Simulation summary

When dimanganese boride (I4/mcm, #140) (lattice fixed to that of Co$_{2}$B) is calculated with hybrid DFT (HSE06) (remark: without LO-TO splitting), the highest Γ-point phonon frequency is 597 1/cm.
When Ni1 Ru1 Sr1 (Imma, #74) is calculated with SevenNet-0 (machine-learned potential) (remark: without LO-TO splitting), the highest Γ-point phonon frequency is 196 1/cm.
We ran DFT-PBEsol on RbKSe (P42/mmc) (remark: without LO-TO splitting) and found that its highest Γ-point phonon frequency is 130 1/cm.
We ran hybrid DFT (HSE06) on ordered MgS$_{0.5}$Te$_{0.5}$ (P3m1, #156) (-3% strain along [0001], no Poisson relaxation) (remark: without LO-TO splitting) and found that its highest Γ-point phonon frequency is 382 1/cm.
When Al2 Cu1 Ir1 (P$\bar{6}$m2, #187) is calculated with hybrid DFT (HSE06) (remark: without LO-TO splitting), the highest Γ-point phonon frequency is 342 1/cm.
We ran DFT-PBEsol on Lu1 Ni2 Si2 (I4/mmm, #139) (remark: without LO-TO splitting) and found that its highest Γ-point phonon frequency is 438 1/cm.
We ran rVV10 on Mo1 Nb1 S6 Ti1 (P3m1, #156) (remark: without LO-TO splitting) and found that its highest Γ-point phonon frequency is 414 1/cm.
We ran rVV10 on ordered Ti$_{2}$Sn$_{0.5}$Ge$_{0.5}$AsTe$_{2}$ (I$\bar{4}$2m, #121) (at p = 1.5 GPa) (remark: without LO-TO splitting) and found that its highest Γ-point phonon frequency is 252 1/cm.
We ran SevenNet-l3i5 (machine-learned potential) on In2GaAl3Sb6 (P31m) (remark: without LO-TO splitting) and found that its highest Γ-point phonon frequency is 264 1/cm.
We ran DFT-PBEsol on Ga2 N4 Si1 Zn1 (I$\bar{4}$2m, #121) (lattice fixed to that of ZnGa$_{2}$GeN$_{4}$) (remark: without LO-TO splitting) and found that its highest Γ-point phonon frequency is 747 1/cm.
When Ga2PAs (P3m1) (+3.38% shear strain between [11-20] and [1-100]) is calculated with GFN1-xTB (tight binding) (remark: without LO-TO splitting), the highest Γ-point phonon frequency is 333 1/cm.
We ran hybrid DFT (HSE06) on Ag1 Bi1 Mg1 (F$\bar{4}$3m, #216) (at p = 3 GPa) (remark: without LO-TO splitting) and found that its highest Γ-point phonon frequency is 171 1/cm.